Simulation summary

| compound | symmetry | theory | m* of holes parallel to the (001) plane [mₑ] | c-axis hole mass mh,c [mₑ] |
|---|---|---|---|---|
| CuSe3I | R-3m, no. 166 | r²SCAN+rVV10 | 10 | 1.5 |